Simulation summary

LDA run on WMoS4 (P-6m2) (remark: without LO-TO splitting) finished: top zone-centre optical mode = 473 cm^-1
HSE06@PBE run on Sb2Se2Te, 2D slab, in-plane uniaxial ε = +2.25%, ⊥ shortest lattice translation, other dimensions kept constant finished: electron affinity χ = 4.68 eV
MACE-MPA-0 (machine-learned potential) run on AgNb (Cmmm), constrained to the MoAg lattice finished: incompressibility = 216 GPa
rSCAN run on TiTaC2 (R-3m), on the lattice of VTaC2 finished: N(E) within ~0.2 eV of EF = 0.262 states/eV per atom, average Fermi velocity = 7.391 10⁵ m/s
r2SCAN+rVV10 run on Mn2AsBr (P3m1), pressure: 3 GPa finished: net spin moment = 0.00 μB per atom
LDA run on ordered In0.5Ga0.25Al0.25Sb0.25As0.75 (Cm) finished: volume = 26.3 A^3/atom
PET-OMat-S (machine-learned potential) run on SnK4P2 (R-3m) (remark: without LO-TO splitting) finished: top zone-centre optical mode = 266 cm^-1
MACE-MPA-0 (machine-learned potential) run on WC2 (P6222) finished: volume = 8.4 A^3/atom
PBE run on CrNb2Hf2N5 (I4/mmm), ε_biax = +2.4% in the (001) plane finished: net spin moment = 0.21 μB per atom
rev-vdW-DF2 run on InBN2 (P-6m2) finished: D_calc = 4.186 g/cm³, mean distance to the closest neighbouring atom = 1.872 Å, unit-cell parameter a = 3.242 Å, cell parameter along the c axis = 6.694 Å, average In-site bond length (3 nearest neighbors) = 1.872 Å
PBE+U run on Mn2Cs6O7 (P2_1/c) finished: largest atomic spin magnetic moment = 2.900 μ_B
r2SCAN run on NbAlLu4O10 (Cc), ε_biax = -1.2% in the (100) plane finished: theoretical minimum vertical band gap = 3.889 eV